Calculations on the (110) surface of Ni5CuAl4 (P4/mmm) (8.1 Å film) with hybrid DFT (HSE06) yield a calculated band gap of 0.0 eV.

With PBEsol+SOC, we obtain for Pb (No. 141) a density of states within about 0.4 eV of the Fermi level of 0.589 states/eV per atom.

With DFT (PBEsol), we obtain for ordered Sc0.2In0.6Al0.2N(100) surface (No. 44) (5.1-Å-thick slab) (remark: doubtful: the cell's symmetry or starting geometry may have kept it from a lower structure) a work function of 4.5 eV.

Calculations on a Ni atom occupying an Ag lattice site (NiAg) in Ag3 Na1 S2 (No. 227) (1 out of 12) with DFT (r2SCAN) yield a substitution energy of 0.5 eV.

Calculations on the (010) surface of CoCu2Al4 (Cm) (4.1 Å film) with DFT (PBEsol) yield a magnetic moment of 0.1 μB/atom.

With HSE06+D3(BJ), we obtain for a neutral In vacancy defect (VIn) (site 2 of 8) in ordered InSe0.875S0.125 (No. 156) (48-atom host supercell) a calculated gap between filled and empty levels of 0.000 eV.

With sX-LDA, we obtain for Cd5 S4 Te2 Zn1 (No. 156) a calculated widest gap near the Fermi level of 0.279 eV and a calculated gap between filled and empty levels of 0.279 eV.

With PET-MAD-S 1.6 (machine-learned potential), we obtain for Au1 Hf4 N2 Zn1(11-20) surface (No. 187) (6.4-Å-thick slab) a surface energy of 1.9 J/m2.

With rMS-RPBEl, we obtain for a Ru atom occupying a S lattice site (RuS) in Ga1 S1 (No. 166) (1 out of 14) (remark: doubtful: it includes the strain energy of another functional's geometry) a substitution energy of 5.0 eV.

With hybrid DFT (HSE06), we obtain for Co1 Rh1 Ta1 Zn1(110) surface (No. 216) (8.5-Å-thick slab) a magnetic moment of 0.2 μB/atom.

With PET-OMat-S (machine-learned potential), we obtain for a vanadium atom occupying a Cr lattice site in Al1 Cr1 Mn1 (No. 107) (1 out of 9) a substitution energy of -0.2 eV.

Calculations on the (001) surface of Ca2Pd6Sb (C2/m) (12.1 Å film) with hybrid DFT (HSE06) yield a density of states within about 0.2 eV of the Fermi level of 0.321 states/eV per atom.

Calculations on a sheet of Ni2Se3S (C2/m) (1 layer) with r²SCAN+D3(BJ) yield a cleavage energy of 0.5 J/m2.

With hybrid DFT (HSE06), we obtain for a F atom occupying an O lattice site (FO) (site 1 of 3) in Li3 Mn1 O4 (No. 31) (doped with 12.5% fluorine) a lattice constant a of 6.240 Å, a lattice constant b of 5.469 Å, a lattice constant c of 4.941 Å, a mean distance from the doped site to its nearest neighbour of 1.918 Å and a change in volume per atom of 1.678 %.

Calculations on LaY3Ag2 (P4/mmm) with MACE-MPA-0 (machine-learned potential) yield a shear modulus (Hill average) of 24.10 GPa, a Young's modulus (Hill average) of 60.99 GPa, an elastic constant C11 of 78.20 GPa, an elastic constant C12 of 32.06 GPa, an elastic constant C13 of 30.47 GPa and an elastic constant C33 of 54.30 GPa.

With r²SCAN+D3(BJ)-ATM, we obtain for a B atom occupying a C lattice site (BC) (site 1 of 4) in ordered Sn0.25Si1.25Ge0.5C (No. 25) (1 out of 16) (remark: doubtful: it includes the strain energy of another functional's geometry) a substitution energy of -0.5 eV.